First-principles data

formula	system	theory	remark	result
bare Ir(111) slab	C atom (in C5H5; bonded to H and 2 C, and to Ir of the surface; C-C 1.49 Å, C-surface Ir 2.11 Å) of the adsorbed product of the step RuCp2 → Ru(C5H5)* + C5H5*, coverage 0.98 per nm²	r²SCAN on r²SCAN+rVV10 geometries	the product may have lower forms	C Bader charge (ground state) -0.06 e; Bader charge on core-ionised C, counting the hole's positive charge -1.07 e; screening electrons gained by the adsorbate with the core hole (Bader count, which overstates charge transfer) 0.91
α-cristobalite SiO2(101) surface with 4.9 single silanol groups per nm²	C atom (in a molecule with no bond to the surface; bonded to 2 H and 2 C; one of 4 alike) of intact adsorbed HexSH, coverage 0.61 per nm²	r²SCAN on r²SCAN+rVV10 geometries	-	C Bader charge (ground state) 0.04 e; Bader charge on core-ionised C, counting the hole's positive charge -1.08 e; screening electrons gained by the adsorbate with the core hole (Bader count, which overstates charge transfer) 0.04; range of initial-state C 1s core-level shifts among like atoms (max − min) 0.43 eV
pristine RuAl(110)	C atom (bonded to H and 2 O, and to Ru of the surface) of intact adsorbed HCOOH, coverage 1.00 per nm²	r²SCAN on r²SCAN+rVV10 geometries	at best metastable, as a reacted form is lower	C Bader charge (ground state) 0.92 e; Bader charge on core-ionised C, counting the hole's positive charge 0.00 e; screening electrons gained by the adsorbate with the core hole (Bader count, which overstates charge transfer) 0.81
bare Si(100) p(2×2) surface with tilted dimers	C atom (bonded to H and 2 C; one of 3 alike) of intact adsorbed aniline, coverage 0.85 per nm²	r²SCAN on r²SCAN+rVV10 geometries	-	C Bader charge (ground state) -0.16 e; range of initial-state C 1s core-level shifts among like atoms (max − min) 0.29 eV
pristine NiAl(110)	C atom (bonded to 3 H and C; one of 3 alike) of intact adsorbed AlEt3, coverage 1.08 per nm²	r²SCAN on r²SCAN+rVV10 geometries	the hole is probably overscreened in this small cell; a charge-transfer final state, so the main line may lie higher	Bader charge on core-ionised C, counting the hole's positive charge -1.05 e; screening electrons gained by the adsorbate with the core hole (Bader count, which overstates charge transfer) 0.51
clean (001)-oriented C54 TiSi2 surface	C atom (bonded to H and 2 C, and to Ti of the surface) of intact adsorbed HfCp(NMe2)3, coverage 0.64 per nm²	r²SCAN on r²SCAN+rVV10 geometries	the thin slab distorts; the surface is metastable, as it has a lower form; partly dissociated, with a bond stretched by over 18%	C Bader charge (ground state) -0.17 e; Bader charge on core-ionised C, counting the hole's positive charge -1.34 e; screening electrons gained by the adsorbate with the core hole (Bader count, which overstates charge transfer) 0.55
4H-SiC	F at an interstitial site, 4H polytype, charge +1	DFT-r2SCAN	-	atoms-in-molecules (AIM) charge of one carbon atom 2.7 Å from the defect's center -2.76 e; atoms-in-molecules (AIM) charge of one silicon atom 2.8 Å from the defect's center 2.75 e; mean Bader charge per atom for 2 C atoms lying 2.9 Å from the defect center -2.70 e; atoms-in-molecules (AIM) charge of one silicon atom 2.9 Å from the defect's center 2.73 e; atoms-in-molecules (AIM) charge of one silicon atom 3.0 Å from the defect's center 2.73 e; atoms-in-molecules (AIM) charge of one carbon atom 3.2 Å from the defect's center -2.71 e
gaseous tetraethylgermane (GeEt4)	C atom (bonded to 3 H and C; one of 4 alike), isolated molecule	r²SCAN on r²SCAN+rVV10 geometries	-	C Bader charge (ground state) 0.00 e; Bader charge on core-ionised C, counting the hole's positive charge -1.10 e
amorphous InGaZnO4 with 6.9 OH per nm²	C atom (bonded to H and 2 C; one of 4 alike) of intact adsorbed InCp, coverage 0.86 per nm²	r²SCAN on r²SCAN+rVV10 geometries	one small patch, and a learned potential made the glass; the surface is metastable, as it has a lower form; partly dissociated, with a bond stretched by over 18%	C Bader charge (ground state) 0.01 e; Bader charge on core-ionised C, counting the hole's positive charge -1.24 e; screening electrons gained by the adsorbate with the core hole (Bader count, which overstates charge transfer) 0.18; range of initial-state C 1s core-level shifts among like atoms (max − min) 0.23 eV
bare Rh(111)	C atom (in C10H10Co2O4; bonded to O and Co, and to Rh of the surface) of reacted dicobalt hexacarbonyl tert-butylacetylene (split into C10H10Co2O4 (on Rh) and 2 × CO (on Rh)), coverage 1.01 per nm²	r²SCAN on r²SCAN+rVV10 geometries	other products may be lower	C Bader charge (ground state) 0.86 e; Bader charge on core-ionised C, counting the hole's positive charge 0.19 e; screening electrons gained by the adsorbate with the core hole (Bader count, which overstates charge transfer) 1.04
gaseous diethylzinc (ZnEt2)	C atom (bonded to 3 H and C; one of 2 alike), isolated molecule	r²SCAN on r²SCAN+rVV10 geometries	-	C Bader charge (ground state) 0.06 e; Bader charge on core-ionised C, counting the hole's positive charge -1.09 e
bare Ru(0001) slab	C atom (bonded to 3 H and C) of intact adsorbed EtCOOH, coverage 0.99 per nm²	r²SCAN on r²SCAN+rVV10 geometries	-	C Bader charge (ground state) -0.01 e